Simulation summary

Task: estimate the PET-OMat-S (machine-learned potential) result for TiNbSi₄ (Amm2, No. 38).
Answer: bulk modulus 144 GPa

Task: estimate the PET-OMat-S (machine-learned potential) result for BiSrBaI (R3m, No. 160).
Answer: bulk modulus 18 GPa

Task: estimate the PET-OMAD-S+D3(BJ) (machine-learned potential) result for Sn₃S₅Se (P31m, No. 157).
Answer: bulk modulus 44 GPa

Task: estimate the GGA-PBEsol result for GaMn₂Si (P4/mmm, No. 123).
Answer: bulk modulus 173 GPa

Q: What does GGA-PBEsol give for BeBaSbH (P3m1, No. 156)?
A: The bulk modulus is 50 GPa.

Q: What does GGA-PBEsol give for AlW₂Mo₃ (P4/mmm, No. 123)?
A: The bulk modulus is 243 GPa.

Task: estimate the GGA-PBEsol result for Fr2NbOF5 (I4mm).
Answer: bulk modulus 14 GPa

Q: What does SevenNet-0 (machine-learned potential) give for SnTl₂Te (I4̄2d, No. 122)?
A: The bulk modulus is 34 GPa.